First-principles data

| compound | symmetry | case | theory | remark | result | observed |
|---|---|---|---|---|---|---|
| Al2B2PAs3 | Cm, no. 8 | - | HSE06 | - | formation energy from the elements -0.17 eV/atom | - |
| NbTiGe2 | P2/m, no. 10 | - | r2SCAN | - | formation energy from the elements -0.37 eV/atom | - |
| Hf4S5Te3 | Pm, no. 6 | +1.6% uniaxial strain along [100], other dimensions held | LDA | - | DOS near EF (about ±0.4 eV) 0.168 states/eV per atom | - |
| CaMo2O4 | I41/amd, no. 141 | +3.6% uniaxial strain along [100], other dimensions held | AM05 | - | largest atomic spin magnetic moment 1.641 μB | - |
| CdSnPAs | R3m, no. 160 | - | MACE-MPA-0 (machine-learned potential) | - | bulk modulus K 45 GPa | - |
| HfTeH2 | Pmn21 | - | HSE06 | - | bulk modulus K 91 GPa | - |
| FeAsF6 | R-3, no. 148 | - | r2SCANh | not the ground state | magnetic moment per atom 0.62 Bohr magnetons per atom | - |
| MoW3 | Immm | on the lattice of TaW3 | EAM (force field) | - | minimum optical phonon frequency ω_min at the Γ point (imaginary modes negative) 131.1 1/cm | - |
| Po3TeCl4 | Cm, no. 8 | - | r2SCAN+D3(BJ) | - | V/N 30.9 Å^3/atom | - |
| Y3Au2In | P4/mmm | - | HSE06 | - | DOS near EF (about ±0.2 eV) 0.459 states/eV per atom; isotropic shear modulus μ (Hill approximation) 35.60 GPa; Young's modulus (Voigt–Reuss–Hill average) 92.38 GPa; second-order elastic constant C11 119.6 GPa; second-order elastic constant C12 43.70 GPa; second-order elastic constant C13 63.87 GPa | - |
| ZnIn2HfO6 | R3 | on the lattice of ZnIn2GeO6 | PBEsol | - | minimum optical phonon frequency ω_min at the Γ point (imaginary modes negative) 123.9 1/cm; average electronic part of the relative permittivity 4.767; mean long-wavelength refractive index 2.183; optical anisotropy Δn (ne − no) -0.091 | - |
| dicopper antimonide (Cu2Sb) | P63/mmc, no. 194 | - | MACE-MPA-0 (machine-learned potential) | - | formation energy from the elements 0.17 eV/atom | Cu2Sb (γ, P4/nmm): formation enthalpy -12.6 kJ/mol |